Computed values

## Ni3InSnSe2 in R-3m
r2SCAN results
remark: metallic, and in good metals electrons carry most of the heat
Wiedemann–Franz electronic thermal conductivity at 300 K: 23 W/m-K
Pugh's ratio B/G: 2.17
longitudinal elastic wave velocity (vl): 4.10 km/s
shear wave velocity: 2.19 km/s
average sound velocity: 2.45 km/s
θ_Debye: 283 K
minimum lattice thermal conductivity: 0.71 W/m-K

## Sr2CaZn3 in No. 123
r2SCAN results
remark: metallic, and in good metals electrons carry most of the heat
Wiedemann–Franz electronic thermal conductivity at 300 K: 28 W/m-K
Pugh's ratio B/G: 1.55
longitudinal elastic wave velocity (vl): 3.70 km/s
shear wave velocity: 2.18 km/s
average sound velocity: 2.41 km/s
θ_Debye: 237 K
minimum lattice thermal conductivity: 0.49 W/m-K

## Mg2RuGa3 in No. 166
r2SCAN results
remark: metallic, and in good metals electrons carry most of the heat
Wiedemann–Franz electronic thermal conductivity at 300 K: 24 W/m-K
Pugh's ratio B/G: 1.67
longitudinal elastic wave velocity (vl): 5.57 km/s
shear wave velocity: 3.22 km/s
average sound velocity: 3.57 km/s
θ_Debye: 419 K
minimum lattice thermal conductivity: 1.0 W/m-K

## HfNiPt2 in No. 123
r2SCAN results
remark: metallic, and in good metals electrons carry most of the heat
Wiedemann–Franz electronic thermal conductivity at 300 K: 78 W/m-K
Pugh's ratio B/G: 2.09
longitudinal elastic wave velocity (vl): 4.69 km/s
shear wave velocity: 2.54 km/s
average sound velocity: 2.83 km/s
θ_Debye: 342 K
minimum lattice thermal conductivity: 0.89 W/m-K